First-principles data

compound & space group & case & method & filled surface-state position with respect to the VB maximum [eV] & isotropic surface stress f (tensile positive) [N/m] \\
\hline
wolframite indium niobate (11$\bar{1}$) & - & O termination above O and O & r2SCAN & 0.25 & 2.0 \\
CuSbS$_3$ (01$\bar{1}$2) & R$\bar{3}$, no. 148 & S termination above Sb & r2SCAN+rVV10 & 0.40 & 0.2 \\